First-principles data

Nb$_{2}$AsP (C2, no. 5) was studied in evGW@r2SCAN (remark: doubtful: the k-points may have missed a band edge, or a crossing of bands), where its calculated largest eigenvalue gap in the neighborhood of the Fermi level equals 0.212 eV and its calculated energy separation between the highest filled and lowest empty states equals 0.212 eV.
BeZn$_{2}$Te$_{3}$ (P3m1, no. 156) was studied in DFT-r2SCAN, where its E$_{form}$ equals -0.51 eV/atom.
1T-VS$_{2}$ was studied in r2SCAN+D3(BJ), where its magnetic moment equals 0.33 μ_B/atom.
A (100) slab of LaRu$_{2}$GeSi (I4mm, no. 107) (film thickness 8.5 Å) was studied in DFT-r2SCAN, where its work function Φ equals 4.14 eV.
A (100) slab of Rh$_{4}$Ni$_{5}$ (I4/mmm, no. 139) (film thickness 11.6 Å) was studied in DFT-r2SCAN, where its ⟨d$_{NN}$⟩ equals 2.497 angstrom, its film thickness (nucleus to nucleus) equals 10.31 angstrom and its shortest interatomic distance equals 2.359 angstrom.
Ni$_{12}$Sn$_{3}$Bi (P4/mmm, no. 123) was studied in LDA (VWN), where its DOS near E$_{F}$ (about ±0.4 eV) equals 0.624 states/eV per atom.
TaRuCuPt3 (R3m) was studied in DFT-r2SCAN (remark: doubtful: the cell and its end members may not have kept one structure), where its mixing enthalpy with respect to F$\bar{4}$3m TaRuCu$_{4}$ and F$\bar{4}$3m TaRuPt$_{4}$ equals -72.5 meV per atom.
GaAl$_{2}$NP$_{2}$ (Imm2, no. 44) was studied in DFT-HSE06, where its bulk modulus B equals 111 GPa.